Simulation summary

r2SCAN meta-GGA run on Ti8Sb (titanium antimonide) in R-3, No. 148, (2-1-13) surface plane finished: γ_surf = 1.74 J/m^2